Formula  Space group  System  Theory  Vacuum work function [eV]
Y2Co3Ni  R-3m, #166  (10-11)-oriented surface, Co termination above Y  r²SCAN  3.18
SrAg2GeSi  I4mm  (001) surface, ending in half a plane of Ge over 2 Ag  r²SCAN  4.43
YNi6Si6  P-4b2, #117  (101)-oriented surface, NiSi2 termination above Ni2Si  r²SCAN  4.77
Mo6Fe7  R-3m  (0001) surface, ending in Mo over Fe  r²SCAN  4.46
Ca4RhAg  C2/c, #15  (11-1)-oriented surface, Ca termination above Rh  r²SCAN  2.76
Nd10Au3As8O10  I4/m  (213) surface, ending in As over As and 5 O  r²SCAN  3.73
YbZnIn  P63/mmc, #194  (0001)-oriented surface, ZnIn termination above Yb  r²SCAN  4.20
MnCoAl2  P4/mmm, #123  (100)-oriented surface, CoAl termination above MnAl  r²SCAN  4.78
SrGa4  I4/mmm, #139  (101)-oriented surface, half a layer of Sr termination above Ga  r²SCAN  2.99
L21 TmAu2In  -  (100)-oriented surface, 2 Au termination above TmIn  r²SCAN  4.57
ThBi  Pm-3m, #221  (100)-oriented surface, half a layer of Bi termination above Th  r2SCAN+rVV10  4.71
Cr5S8  C2/m  (001) surface, ending in 2 S over 3 Cr  r²SCAN  5.63
Sr3In4Pb  Cmcm, #63  (001)-oriented surface, half a layer of SrPb termination above Sr  r²SCAN  3.08
Ti6AuGa  Pm-3  (111) surface, ending in Au over 3 Ti  r²SCAN  3.72
MgTi3Zn4  Pmmm, #47  (010)-oriented surface, Ti2Zn2 termination above MgTiZn2  r²SCAN  4.32
TiNb3B4  Pmm2, #25  (010)-oriented surface, TiNbB2 termination above Nb2B2  r²SCAN  3.90
Ba5Ag2  C2/c  (110) surface, ending in Ba over BaAg  r²SCAN  2.30
NdNiGe3  Cmmm, #65  (010)-oriented surface, 2 Ge termination above Ni  r²SCAN  5.21
Ni3Pt4Sn  I4/mmm, #139  (001)-oriented surface, half a layer of NiSn termination above 2 Pt  r²SCAN  4.46
TaMo5  C2/m, #12  (001)-oriented surface, Mo termination above Mo and Ta  r²SCAN  3.82
Ti2GaN MAX phase  -  (10-11)-oriented surface, half a layer of N termination above Ga  r²SCAN  4.13
FeCo3  P4/mmm, #123  (100)-oriented surface, 2 Co termination above FeCo  r²SCAN  3.93
Mg3TaRh4  Pmmm, #47  (011)-oriented surface, MgRh termination above MgRh and TaRh  r²SCAN  3.65
Zr23S32  P1, #1  (001)-oriented surface, Zr3S4 termination above 3 Zr  r²SCAN  3.79